{"compound": "monoclinic zirconium(IV) oxide", "system": "F(O)–La(Zr) pair, charge 0, on the O site with 3 Zr at 2.05 to 2.16 Å, atom: Zr with 6 O at 2.06 to 2.18 Å and 1 F at 2.19 Å, 2.2 Å from the defect", "method": "HSE06 ΔSCF on r2SCAN geometries", "remark": "such values missed their lab check, which had only other elements", "ΔE_B(Zr 3d) relative to the perfect crystal [eV]": 0.32}
{"compound": "orthorhombic Hf0.5Zr0.5O2(100)/amorphous SiO2 stack", "system": "Zr atom (bonded to 6 O at 2.04 to 2.30 Å and 1 Si at 2.76 Å; 2.1 Å from the defect's centre; 1.3 Å into the orthorhombic Hf0.5Zr0.5O2 from the interface) at an O vacancy (charge -2; 0.4 Å into the orthorhombic Hf0.5Zr0.5O2 from the interface) in a stack", "method": "PBEsol ΔSCF on HSE06 geometries", "remark": "atoms' shifts narrowly missed their lab check; one small model of the interface; the alloy is an ordered stand-in", "Zr 3d binding energy shift with respect to the same atom without the defect [eV]": -1.69, "Zr 3d initial-state shift referenced to the same atom without the defect [eV]": -1.14, "final-state component of the Zr 3d CLS vs. the same atom in the defect-free cell [eV]": -0.55}